HfTaNbC2 (Imm2, no. 44), biaxially strained by -1% in the (001) plane | DFT-PBEsol | atomic volume: 13 Å^3/atom
Cu2Pb3GeAs6 (P1, no. 1) | MACE-MPA-0 (machine-learned potential) | polycrystalline shear wave velocity: 1.401 km s⁻¹ | Debye characteristic temperature from elastic data: 157.5 K
Ag2FeSiS4 (Fmm2, no. 42) | DFT-PBEsol | net spin moment: 0.0 μB per atom
CuBiTiS4 (Imma) | DFT-HSE06 | atomic volume: 21 Å^3/atom
In4GaAsSb4 (R3m, no. 160) | DFT-PBEsol | N(E) within ~0.2 eV of EF: 0.051 states/eV per atom
V2ZnCu (P4mm, no. 99), in the V2AuCu lattice | DFT-r2SCAN | resistivity ρ at 300 K: 45 μΩ-cm
SrAl2Te4 (I422), -2.25% biaxial strain in the (001) plane | DFT-r2SCAN | computed VBM–CBM gap: 1.9 eV
zirconium dialuminide (P6/mmm, no. 191), -1.5% uniaxial strain parallel to [1-100] | PET-MAD-S 1.6 (machine-learned potential) (remark: without LO-TO splitting) | highest-frequency Γ mode without LO–TO splitting: 416 cm-1
SrCo3AlGa (P6_3/mmc, no. 194) | SevenNet-0 (machine-learned potential) | arithmetic mean of the Voigt and Reuss shear moduli: 53.66 GPa | E_VRH: 138.7 GPa | frequency of the highest optical mode at Γ in the computed cell: 386.0 cm-1 | enthalpy of mixing ΔH_mix from the P6/mmm end members SrCo3Ga2 and SrCo3Al2: -2.109 meV/atom | VRH Poisson's ratio: 0.293 | isotropic aggregate VP: 5.416 km s⁻¹
La2CoRh2Ni (C2/m, no. 12), -0.8% uniaxial strain parallel to [010] | MACE-MPA-0 (machine-learned potential) (remark: without LO-TO splitting) | highest-frequency Γ mode without LO–TO splitting: 210 cm-1
MgAg2SbS4 (I-42m) | DFT-HSE06 | atomic volume: 25 Å^3/atom
Sc2SnN (R-3m, no. 166) | SevenNet-0 (machine-learned potential) | formation energy: -1.3 eV atom⁻¹